{"compound": "CaCd2Zn2Te5", "space_group": "R3m", "system": "-1.5% uniaxial strain along [0001]", "method": "hybrid DFT (HSE06)", "computed energy gap [eV]": 1.59}
{"compound": "Mg4CdS5", "space_group": "I-4m2", "method": "PET-OMAD-S (machine-learned potential)", "formation enthalpy [eV atom⁻¹]": -1.26}
{"compound": "Hf2FeCu", "space_group": "Fm-3m", "method": "hybrid DFT (HSE06)", "lowest optical-branch frequency at the BZ center (negative for an imaginary mode) [cm-1]": 137.0}
{"compound": "Ag2HgGeTe4", "space_group": "I-42m", "system": "+1.5% biaxial strain in the (100) plane", "method": "DFT (r2SCAN)", "elastic strain energy [meV atom⁻¹]": 1.759, "avg. in-plane stress (+ = tension) [GPa]": 0.585}
{"compound": "FrRb3TeSe", "space_group": "I2_12_12_1", "method": "DFT-PBEsol", "maximum zone-centre phonon frequency ω_max of the modelled cell [cm-1]": 97.15, "ΔE_mix vs. P-4m2 FrRb3Te2 and P-4m2 FrRb3Se2 [meV atom⁻¹]": 5.273}
{"compound": "RbAgS", "space_group": "P-6m2", "method": "WC", "computed min. direct gap [eV]": 0.269}
{"compound": "Mg4SSe3", "space_group": "Pm-3m", "method": "DFT-PBEsol", "computed energy gap [eV]": 1.89}
{"compound": "Ga2Al2N3Sb", "space_group": "C2", "method": "DFT (r2SCAN)", "lowest optical-branch frequency at the BZ center (negative for an imaginary mode) [cm-1]": 120.8}